Computed values

formula  system  functional  remark  E(-1/-2) − EV, with EV of Al0.5Ga0.5N [eV]  energy from the -1/-2 defect transition level up to the Al0.5Ga0.5N CBM [eV]  E(-2/-3) − EV, with EV of GaN [eV]  energy from the -2/-3 defect transition level up to the GaN CBM [eV]  E(-2/-3) − EV, with EV of Al0.5Ga0.5N [eV]  energy from the -2/-3 defect transition level up to the Al0.5Ga0.5N CBM [eV]
a Ga vacancy near the interface of pseudomorphic Al0.5Ga0.5N on GaN(0001)  1.0 Å into the GaN from interface 1, the Ga face, (0001), of GaN against Al0.5Ga0.5N, at a site bonded to 4 N  hybrid DFT (HSE06)  one site in one model; this method missed its lab check  2.18  1.97  2.21  1.00  2.59  1.56